In2GaP2As (space group Cm), (010) surface, 10.2 Å film | DFT-PBEsol | calculated energy gap: 0.89 eV
monoclinic Sn4AgNi2 (space group C2/m) | SG4 | calculated energy gap: 0.00 eV
monoclinic Tl3SeF(010) slab (space group P2_1/m), 8.4 Å thin film | hybrid DFT (HSE06) | calculated energy gap: 2.26 eV
orthorhombic TlLu2F7(100) slab (space group Cmmm), 6.9 Å thin film | HISS | calculated energy gap: 7.19 eV
monoclinic Ga4NP2As (space group Cm) | TASK | calculated energy gap: 0.44 eV
orthorhombic Mo10W3TiTa2 (space group Pmmm) | HISS | calculated energy gap: 0.00 eV
tetragonal Co2Zr3Mg(110) slab (space group P4/mmm), 8.6 Å thin film | hybrid DFT (HSE06) | calculated energy gap: 0.00 eV
hexagonal Nb2CP(11-20) slab (space group P6_3/mmc), 4.9 Å thin film | DFT-PBEsol | calculated energy gap: 0.00 eV